Formula  Symmetry  Method  Remark  E_f [eV/atom]
In4NP2As  P3m1  LDA  doubtful: it includes the strain energy of another functional's geometry  -0.1